At the PBEsol ΔSCF on r2SCAN+rVV10 geometries level, a surface Ni atom (bonded to 6 Al and 4 Ni, and to C of the adsorbate; 0.1 Å below the adsorbate-free surface's top heavy atom) beside reacted acetic acid (split into C2H3O (on Al and Ni) and OH (on Al and Ni)) on bare NiAl(110) (coverage 1.08 per nm²) (remark: its lab check passed, but had no case like this; other products may be lower) shows a BE(Ni 2p3/2) relative to the Fermi edge with single-line experimental calibration of 853.42 eV and a Ni 2p3/2 core-level shift with respect to the substrate line of 0.55 eV.

At the RPBE ΔSCF on r2SCAN+rVV10 geometries level, a surface Ni atom (bonded to 4 Si, and to S of the adsorbate; 0.2 Å above the adsorbate-free surface's top heavy atom) beside intact adsorbed MeSH on bare NiSi(010), in the setting Pnma, whose b is the shortest axis (coverage 0.89 per nm²) (remark: its lab check passed, but had no case like this; the thin slab distorts; the surface is metastable, as it has a lower form; its calibration, in a metal, may not carry over; at best metastable, as a reacted form is lower) shows a BE(Ni 2p3/2) relative to the Fermi edge with single-line experimental calibration of 853.04 eV.